| Compound | Space group | System | Functional | Remark | Shortest Cl–Cu bond length, q = +1 [Å] |
|---|---|---|---|---|---|
| Cu2O | Pn-3m | interstitial Cl | HSE06 hybrid DFT | this charge state isn't settled | 2.20 |